Calculated properties

C4H6O (C2/c, monoclinic) | LAK (remark: doubtful: it includes the strain energy of another functional's geometry) | formation enthalpy -0.27 eV per atom
HfPdNiAl (P-3m1) | PBEsol | density of states within about 0.2 eV of the Fermi energy 0.557 states/eV per atom
B2 IrAl | PBEsol | density of states within about 0.2 eV of the Fermi energy 0.252 states/eV per atom | G_VRH 100.6 GPa | polycrystalline Young's modulus (Hill) 265.8 GPa | elastic stiffness constant C11 330.8 GPa | elastic stiffness constant C12 206.3 GPa | elastic stiffness constant C44 138.8 GPa
Co2AgCu (R-3m, rhombohedral), spins 90° spiral | WC | theoretical VBM–CBM gap 0.00 eV
Pb3P2Se6 (P-3, trigonal), +2% uniaxial strain along [1-100] | r²SCAN | theoretical VBM–CBM gap 0.95 eV
C2H3P (Cmc21, orthorhombic), at 4.5 GPa | PET-OMat-S+D3(BJ) (machine-learned potential) (remark: doubtful: it relaxed to a cell whose proportions differ from the given one's by over 8%; without LO-TO splitting) | ω_max(Γ) 2973 cm⁻¹
CdTe2O5 (C2/c) | PBEsol | ρ_calc 5.888 g cm⁻³ | mean nearest-neighbour distance 1.947 Å | cell parameter a 8.521 Å | cell length b 11.32 Å | unit-cell edge length c 5.586 Å | conventional unit cell angle β 110.4 °
Lu2S3 (R-3m, rhombohedral), +2% biaxial strain in the (0001) plane | MS1 | hole effective mass (harmonic mean over directions) 0.898 m_e